Q: What does r2SCAN on HSE06 geometries give for an O vacancy defect next to an In vacancy defect in bixbyite In2O3 (charge 0, spin 1/2, on the In site with 6 O at a mean 2.19 Å, about C1 symmetry, nucleus: In with 6 O at 2.11 to 2.22 Å, 4.66 Å from the atom with the most spin) (remark: this charge is never the stable one; the isotropic part lacks core polarization)?
A: The ¹¹⁵In isotropic hyperfine constant is -23.3 MHz and the axial component of the ¹¹⁵In hyperfine tensor, (A∥ − a_iso)/2 is 0.92 MHz.

Q: What does PBEsol on HSE06 geometries give for Pt on Ga's site in InGaZnO4 (P2/m) (Ga and Zn ordered in rows, charge +2, spin 1/2, about C1 symmetry, nucleus: In with 6 O at 2.13 to 2.25 Å, 3.68 Å from the atom with the most spin) (remark: the isotropic part lacks core polarization)?
A: The ¹¹⁵In isotropic hyperfine constant is -5.01 MHz and the axial component of the ¹¹⁵In hyperfine tensor, (A∥ − a_iso)/2 is 0.39 MHz.

Q: What does HSE06 hybrid DFT give for an In vacancy defect in InP (indium phosphide) (charge -1, spin 1, about C2v symmetry, nucleus: In with 4 P at 2.56 Å, 4.8 Å from the atom with the most spin, mean of 6 alike) (remark: a lower, rearranged state exists; the ground state is unsure; the isotropic part lacks core polarization)?
A: The ¹¹⁵In isotropic hyperfine constant is -6.93 MHz and the axial component of the ¹¹⁵In hyperfine tensor, (A∥ − a_iso)/2 is -0.19 MHz.

Q: What does r2SCAN on HSE06 geometries give for In at a substitutional site in Si (charge 0, spin 1/2, about Cs symmetry, nucleus: In with 4 Si at 2.52 to 2.60 Å, part of the defect, 2.6 Å from the atom with the most spin) (remark: the cell is far too small for this state; the isotropic part lacks core polarization; in a test radical the isotropic part was over 25% off the all-electron value)?
A: The ¹¹⁵In isotropic hyperfine constant is -65.6 MHz and the axial component of the ¹¹⁵In hyperfine tensor, (A∥ − a_iso)/2 is 37.1 MHz.